Computed values

r2SCAN shifted to the HSE06 gap + SOC run on TlAgI2 in I4/mcm, #140 finished: refractive index at long wavelengths = 2.55, electronic permittivity = 6.48, refractive index at 589 nm = 2.83, birefringence at long wavelengths = 0.052, birefringence at 589 nm = 0.047, onset of direct absorption at 1 per μm = 2.13 eV
HSE06 run on Fe2PdSe4 in C2/m, #12 finished: calculated band gap = 0.00 eV
r2SCAN+rVV10 run on Tl4GeSiS6 in P1, #1 finished: electron mass (at 14° from [01−1]) = 0.29 m_e, electron mass (at 4° from [1−1−1]) = 0.62 m_e, electron mass (at 5° from a) = 1.2 m_e
r2SCAN+rVV10 run on Ba4Ag4Si2Te9 in Pbam, #55 finished: nearest neighbours (Si–Si) = 2.33 Å, nearest neighbours (Si–Te) = 2.49 Å, nearest neighbours (Ag–Te) = 2.81 Å, nearest neighbours (Ba–Te) = 3.50 Å
r²SCAN run on Ca3Ir2Zn3 in Pnma, #62 finished: nearest neighbours (Ir–Zn) = 2.48 Å, nearest neighbours (Ca–Zn) = 2.91 Å, nearest neighbours (Ca–Ir) = 2.98 Å
r²SCAN run on LiCo5Se8 in F-43m, #216 finished: mean Bader basin volume (Li) = 3.5 Å³, mean Bader basin volume (Co) = 11.2 Å³, mean Bader basin volume (Se) = 24.1 Å³
GW (G0W0 from r2SCAN) run on Ag2SnSeS2 in Cmc21 finished: quasiparticle weight at valence top = 0.73, quasiparticle weight at conduction bottom = 0.76
r2SCAN shifted to the HSE06 gap + SOC run on PbYInCl6 in P-31c finished: onset of direct absorption at 1 per μm = 3.63 eV, calculated onset above band gap = 0.05 eV, onset of direct absorption at 10 per μm = 3.76 eV, direct absorption at 589 nm = 0.00 per μm, efficiency of an ideal solar cell 0.5 μm thick by direct absorption = 0.8 %